{"formula": "sapphire (aluminum(III) oxide)", "case": "oxygen vacancy adjacent to yttrium at the aluminum position, charge +1, spin 1/2, about C1 symmetry, nucleus: Al with 5 O at 1.75 to 1.97 Å, 3.83 Å from the atom with the most spin", "xc": "r2SCAN on HSE06 geometries", "²⁷Al nuclear quadrupole coupling constant (NQCC) [MHz]": 5.58, "site spin magnetisation (Voronoi-cell integration) [electrons]": 0.080}
{"formula": "wurtzite aluminium nitride", "sg": "P6_3mc", "case": "germanium at the aluminum position adjacent to germanium at the aluminum position, charge -1, spin 1/2, about Cs symmetry, nucleus: Al with 4 N at 1.85 to 1.89 Å, 5.0 Å from the atom with the most spin", "xc": "r2SCAN on HSE06 geometries", "remark": "this charge is never the stable one", "²⁷Al nuclear quadrupole coupling constant (NQCC) [MHz]": 1.42, "site spin magnetisation (Voronoi-cell integration) [electrons]": 0.003}